gaseous MoCl4(NMe2)⁺, singlet, cation of: tetrachloro(dimethylamido)molybdenum | PBE0-D3(BJ)//ωB97X-D3(BJ) | electronic energy of the triplet relative to the singlet: 0.37 eV
interstitial H in a heterostructure of amorphous HfO2 between Ti3AlC(001) electrodes, in the electrode, 4.0 Å from interface 1, 7.2×10¹³ cm⁻² | HSE06 (remark: one site in one model; run without spin) | Bader charge of the H atom: -0.90 e
polar orthorhombic (Pca21) HfO2 with In on 12.5% of the cation sites and Nb on 12.5% of the cation sites, stress-free, one quasi-random Hf24In4Nb4O64 cell | r2SCAN+rVV10 (remark: not checked against measurements) | mean optical permittivity: 4.94
β-ZrF4(100), reaction Zr(hfac)2* + F* + Hhfac(g) → Zr(hfac)3* + HF(g) at a top Zr atom (originally bonded to 6 F), 1.54 nm² cell | RPBE//r2SCAN+rVV10 (remark: not checked against measurements; a state may be metastable; crowded by its periodic images) | reaction energy of the ligand's uptake: 2.66 eV
magnesia (MgO) (Fm-3m), under (001)[100] shear, all other stress components relaxed | HSE06 on r2SCAN geometries (remark: on a coarse k-mesh that may miss the band edges) | band gap (at r2SCAN's highest stress): 4.74 eV
nickel monoaluminide (NiAl) (Pm-3m), aluminum vacancy (V_Al) | PBEsol + transition-state theory with r2SCAN vibrations (remark: the same calculation in r2SCAN missed its lab check on diffusion in compounds; its lowest form is Ni vacancy plus Ni on Al's site) | log10 of the defect's own diffusion coefficient in cm²/s at 300 °C: -19.0
Ga-doped wurtzite Al0.67Sc0.33N with Ga on 8.33% of cation sites, uniform switching path through layered-hexagonal, (0001) film, ε_biax = 0%, one quasirandom Al28Sc16Ga4N48 cell | PBEsol (remark: not checked against measurements) | switching barrier: 205.7 meV per formula unit | energy of the reversed state relative to the start, with the dopants left in place: 2.0 meV per formula unit
amorphous SiO2 slab terminated with OH at an areal density of 4.1 nm⁻², etch step (*O)3SiF + PF5(g) → (*O)2SiF2 + *OPF4 (PF5 breaking the Si-O back bond), cleavage of the 1.61 Å bond of the Si initially coordinated by F at 1.56 Å and O at 1.61, 1.62 and 1.63 Å, cell area 1.45 nm² | transition-state theory on HSE06-D3(BJ)//r2SCAN+rVV10 with a ωB97M-V cluster correction (remark: r2SCAN+rVV10 missed its lab check on barriers; one patch of a glass that a learned potential made; one site of one small amorphous model; the surface is metastable, as it has a lower form) | log10 of the rate of crossing the barrier in s⁻¹ (from the gas at 1 Torr, per free site, 25 °C): -11.2 | log10 of the rate of crossing the barrier in s⁻¹ (from the gas at 1 Torr, per free site, 250 °C): -6.6 | log10 of the rate of crossing the barrier in s⁻¹ (from the gas at 1 Torr, per free site, 600 °C): -4.0 | log10 of the rate constant of crossing the barrier in s⁻¹ (from the adsorbed state, 25 °C): -11.1 | log10 of the rate constant of crossing the barrier in s⁻¹ (from the adsorbed state, 250 °C): -1.9 | log10 of the rate constant of crossing the barrier in s⁻¹ (from the adsorbed state, 600 °C): 3.0
CH3O adlayer on the Si-terminated NiSi2 (111) facet, periodic surface cell of 1.15 square nanometres | rev-vdW-DF2 (remark: not checked against measurements; the surface itself rearranges; may be far too high, as forms that rebuild the surface were set aside) | mean formation energy per adsorbate (11.3 per nm², against CH4(g), H2O(g) and H2(g)): 0.56 eV
displacement of H2O from [Fe(H2O)6]³⁺ by CH4N2S to form [Fe(CH4N2S)(H2O)5]³⁺ in aqueous solution, ligand, in any protonation state: thiourea | LC-ωPBE-D3(BJ)/SMD//B3LYP-D4 with no outer waters (remark: the same calculation in ωB97M-V/SMD missed its lab check; the method's mean absolute error on like measurements is 8.8 log units) | log10 of the binding constant at 25 °C: 4.7
the gas-phase reaction Zr(NEtMe)(OMe)3 → Zr(NEtMe)(OMe)2 + OMe | a collision-limit estimate on PBE0-D3(BJ) (remark: not checked against measurements) | log10 of an upper bound on the high-pressure rate constant in s⁻¹ (200 °C): -30.0 | log10 of an upper bound on the high-pressure rate constant in s⁻¹ (300 °C): -21.3 | log10 of an upper bound on the high-pressure rate constant in s⁻¹ (400 °C): -15.2
the gas-phase ion-pair formation e⁻ + c-Si5H10 → H9Si5⁺ (SMILES [SiH]1[SiH2][SiH2][SiH2][SiH2]1) + H⁻ + e⁻, parent molecule: cyclopentasilane | r2SCAN-D4//ωB97X-D3(BJ) (remark: not checked against measurements) | thermochemical threshold energy at 0 K: 9.63 eV
OH* on W(110), periodic surface cell of 1.14 square nanometres | r2SCAN+rVV10//rev-vdW-DF2 | mean formation energy per adsorbate (12.3 per nm², against H2O(g) and H2(g)): -1.39 eV | mean formation energy per adsorbate (14.1 per nm², against H2O(g) and H2(g)): -1.35 eV | mean formation energy per adsorbate (14.9 per nm², against H2O(g) and H2(g)): -1.26 eV
reaction Co(Cp)* → Co(cyclo[CCHCHCHCH])* + H* on Co/Si-terminated CoSi(100) | RPBE//rev-vdW-DF2 (remark: this method puts whole depositions too far uphill) | reaction energy (each species adsorbed separately): 0.76 eV
unsupported (111) nanosheet comprising 5 cationic layers of m-HfO2 (P21/c), 2 O replaced by 2 F apiece on each surface per 49 Å² cell | r2SCAN+rVV10 (remark: not checked against measurements) | effective coordination number in cation layer 1 (counted from the surface, mean of both faces): 6.0 | effective coordination number in cation layer 2 (counted from the surface, mean of both faces): 6.7 | effective coordination number in cation layer 3 (counted from the surface, mean of both faces): 6.8
midpoint of the γ-line for 1/6[11-2] slip on (111) in a disordered fcc Ag0.917Al0.083 solid solution, neglecting segregation | r2SCAN (remark: rough) | expansion normal to the fault: 0.07 Å